Calculated properties

## orthorhombic ordered NbS1.5Te0.5 [Pmn2_1, #31], two-dimensional (2D) nanosheet, 4 layers
PBE+D3(BJ) results
cleavage energy: 0.58 J m-2

## monoclinic TaW [P2/m, #10], (010) face, 20.4 Å film
PBEsol results
specific surface energy: 3.09 J m-2

## monoclinic NbSbO5 [Cc, #9]
PBE results
calculated largest gap near EF: 2.112 eV
calculated energy separation between the highest filled and lowest empty states: 2.112 eV

## rhombohedral Pb2SnCd2S5 [R3m, #160], (11-20) face, 6.0 Å film
PBEsol results
ionization potential: 4.70 eV

## monoclinic CdSnO3 [C2/m, #12], (001) face, 21.1 Å film
LAK results
ionization potential: 7.27 eV

## monoclinic B3N2P [Cm, #8]
r2SCAN results
calculated largest gap near EF: 1.331 eV
calculated energy separation between the highest filled and lowest empty states: 1.331 eV

## α-CuInSe2, (110) face, 8.3 Å film
HSE06+D3(BJ) results
remark: doubtful: differences from other cells or methods may come from unequal k-meshes, smearings or other settings
calculated band gap Eg: 1.49 eV
lab value: bulk CuInSe2 (chalcopyrite, I-42d): band gap = 1.02 eV (approximate)

## AlGaTe2, Pb substituting for Ga in a sheet, 12.5% Pb
r2SCAN results
calculated largest gap near EF: 0.804 eV
calculated energy separation between the highest filled and lowest empty states: 0.000 eV